Calculated properties

- LaAlTa₂O₈ (P2, #3): GGA-PBEsol median optical transition energy E_med 8.040 eV
- SrTaNO₂ (Pmc2₁, #26): r²SCAN median optical transition energy E_med 6.450 eV
- zinc-blende mercury sulfide: mBJ median optical transition energy E_med 4.400 eV
- MgCd3Se3Te (Pmm2), on the lattice of MgPb3Se3Te: r²SCAN (remark: doubtful: a control may not isolate what it is meant to, or may not be quite as described) median optical transition energy E_med 3.641 eV